Simulation summary

r²SCAN gives CuNi4La2Ge3(112) (space group P4mm) a surface energy of 1.25 J/m2.
r²SCAN predicts that Al2MgLa3 (space group P4/mmm) has a spin polarisation of the current, negative for the minority spin of 0.00 %, a lowest plasma frequency of any direction of 2.52 eV, a highest plasma frequency of any direction of 3.06 eV, a resistivity times mean free path of 26.1 10⁻¹⁶ Ω m², a resistivity times mean free path, along the best axis of 19.3 10⁻¹⁶ Ω m² and a resistivity times mean free path, along the worst axis of 31.5 10⁻¹⁶ Ω m².
r²SCAN predicts that IrMg2Si (space group P63/mmc) has a bulk modulus of 117 GPa.
r²SCAN predicts that Rh5Y (space group P6/mmm) (remark: −0.95 eV on another face) has an adsorption energy of O by r2SCAN of -1.24 eV.
r²SCAN gives thortveitite-type Sc2Si2O7 (spin polarisation off) a density of 3.39 g/cm³ and a cohesive energy of 6.83 eV/atom. Experiment gives Sc2Si2O7 (C2/m) a density of 3.39 g/cm³.
HSE06 with spin-orbit coupling where it matters, averaged at 300 K, over all directions predicts that ordered Hg0.2Zn0.8Se (space group I-4) has a mean hole mass in HSE06 of 0.64 mₑ.
r²SCAN gives GaFeMn4(311) (space group Cmmm) (slab: large) an adsorption energy of C by r2SCAN of 2.24 eV, an adsorption energy of O by r2SCAN of -1.25 eV and an adsorption energy of C less that of O by r2SCAN of 3.50 eV.
r2SCAN+U predicts that Ba7Mg2Mn3V2O20 (space group R-3m) has a largest atomic moment of 2.55 μB, a magnetisation of 0.00 T and a lead of parallel spins over the best other order of -17 meV per magnetic atom.
r²SCAN predicts that Pt3Pa(0001) (space group P63/mmc) has a work function of 4.42 eV.
G0W0 with spin-orbit coupling gives MgAg2SiTe4 (space group I-4) a calculated band gap of 1.80 eV.
r2SCAN+rVV10 predicts that Ag5Ga (space group P-62m) has a shear modulus of 27 GPa and a Young's modulus of 74 GPa.
r²SCAN predicts that MnMoZr(100) (space group Imma) has a surface energy of 2.37 J/m2.